Calculated properties

Task: estimate the DFT-HSE06 result for a Si atom (bonded to 1 O at 1.66 Å, 1 Ge at 2.32 Å and 2 Si at 2.33 to 2.60 Å; 1.4 Å from the defect's centre; 0.9 Å into the Si0.75Ge0.25 from the interface) at an O vacancy (charge 0; 0.3 Å into the Si0.75Ge0.25 from the interface) in a stack of SiO2 on Si0.75Ge0.25(001) biaxially strained to the Si lattice constant (remark: one small model of the interface; the alloy is an ordered stand-in).
Answer: ground-state IAO charge of Si 0.58 e

Task: estimate the DFT-HSE06 result for a Si atom (bonded to 1 O at 1.59 Å and 2 Si at 2.31 to 2.33 Å; 0.0 Å from the defect's centre; 1.0 Å into the Si from the interface) at a Si dangling bond (backed by two Si and one O) (charge +1; 1.0 Å into the Si from the interface) in a stack of SiO2 on Si(001) under 1.5% biaxial tension (remark: one small model of the interface).
Answer: ground-state IAO charge of Si 0.88 e

Task: estimate the DFT-HSE06 result for a Si atom (bonded to 2 O at 1.61 to 1.66 Å, 1 N at 1.75 Å and 1 Si at 2.45 Å; 1.4 Å from the defect's centre; 1.3 Å into the amorphous SiO2 from the interface at the Si face (0001) of 4H-SiC) at an O vacancy (charge 0; 0.9 Å into the amorphous SiO2 from the interface at the Si face (0001) of 4H-SiC) in a stack of nitrided SiO2/4H-SiC (polar faces) (remark: one small model of the interface).
Answer: ground-state IAO charge of Si 1.33 e

Task: estimate the DFT-HSE06 result for a Si atom (bonded to 4 Si at 2.34 to 2.35 Å; 2.7 Å from the defect's centre; 7.2 Å into the Si from the Si/SiO2 interface at the channel's lower face) at interstitial H (charge -1; 7.4 Å into the Si from the Si/SiO2 interface at the channel's lower face) in a stack of (001) silicon with HfO2 over an interlayer of SiO2 (remark: one small model of the interface).
Answer: ground-state IAO charge of Si 0.00 e

Task: estimate the DFT-HSE06 result for a Si atom (bonded to 1 H at 1.45 Å and 3 O at 1.62 to 1.66 Å; bonded to the added H; 1.5 Å into the amorphous SiO2 from the interface) at an O vacancy with added 2 H (charge 0; 0.3 Å into the amorphous SiO2 from the interface) in a stack of monoclinic HfO2(001) on amorphous SiO2 (remark: one small model of the interface; atoms move off their sites).
Answer: ground-state IAO charge of Si 1.52 e